DFT results

Mo(s) formation from Mo(CH₂CHCH₂)₄(g) and 6 HCHO(g) with 6 C₂H₂(g), 6 CO(g) and 10 H₂(g) as by-products by rev-vdW-DF2 (remark: this method missed its lab check, putting depositions too far uphill) -> ΔE_el for the reaction 16.08 eV, Gibbs free energy change at 200 °C for gaseous reactants and products each at 1 bar 3.48 eV, Gibbs free energy change at 300 °C for gaseous reactants and products each at 1 bar 1.34 eV, Gibbs free energy change at 400 °C for gaseous reactants and products each at 1 bar -0.81 eV
reaction Rh(CH2CHCH2)(CO)2(g) + 3 O3(g) → Rh(s) + 5/6 CH3CHCH2(g) + 5/2 CO2(g) + 3 O2(g) by optB88-vdW//rev-vdW-DF2 (remark: this method missed its lab check, putting depositions too far uphill) -> ΔE_el for the reaction -11.67 eV, Gibbs free energy change at 200 °C for gaseous reactants and products each at 1 bar -12.98 eV, Gibbs free energy change at 300 °C for gaseous reactants and products each at 1 bar -13.27 eV, Gibbs free energy change at 400 °C for gaseous reactants and products each at 1 bar -13.55 eV
the reaction Ir(MeCp)(cod)(g) + 5 HCHO(g) → Ir(s) + 19/6 cyclo[C(CH2)CHCHCHCH](g) + 5 H2O(g), cod: 1,5-cyclooctadiene by rev-vdW-DF2 (remark: this method missed its lab check, putting depositions too far uphill) -> ΔE_el for the reaction -1.65 eV, Gibbs free energy change at 200 °C for gaseous reactants and products each at 1 bar -3.33 eV, Gibbs free energy change at 300 °C for gaseous reactants and products each at 1 bar -3.69 eV, Gibbs free energy change at 400 °C for gaseous reactants and products each at 1 bar -4.06 eV
reaction Ru(acac)3(g) + 3/2 SiH(CH3)3(g) → Ru(s) + 3/2 SiH3OC(CH3)(CHC(CH3)(O))(g) + 21/4 C2H4(g) + 3/2 CO2(g), acac: acetylacetonate by r²SCAN+rVV10//rev-vdW-DF2 (remark: this method missed its lab check, putting depositions too far uphill) -> ΔE_el for the reaction 5.95 eV, Gibbs free energy change at 200 °C for gaseous reactants and products each at 1 bar 1.22 eV, Gibbs free energy change at 300 °C for gaseous reactants and products each at 1 bar 0.34 eV, Gibbs free energy change at 400 °C for gaseous reactants and products each at 1 bar -0.52 eV